RhNi4 [I4/m], (110) surface, 4.0 Å film / PBEsol+SOC / E_vac − EF: 4.59 eV
Ag3Au8In2 [Cmmm], (1 1 0) slab, t_film = 7.0 Å / AM05 / E_vac − EF: 4.21 eV
CrRuTa6 [I4/mmm], (1 0 0) slab, t_film = 8.9 Å / r²SCAN / E_vac − EF: 4.66 eV
Ir4Ru [I4/m], (1 1 0) slab, t_film = 4.3 Å / PBEsol / E_vac − EF: 5.14 eV
PSiTa [P4/nmm], (1 0 0) slab, t_film = 6.8 Å / r²SCAN / E_vac − EF: 4.66 eV
IrPTe, (100)-oriented film, thickness t ≈ 10 Å (ordered-cell indices) / LDA / E_vac − EF: 5.01 eV
Ag2AlCo3 [C2/m], (1 0 0) slab, t_film = 8.1 Å / r²SCAN / E_vac − EF: 4.17 eV
Mg4Pt2GaSi [P-6m2], (11-20) surface, 8.6 Å film / PBEsol / E_vac − EF: 4.21 eV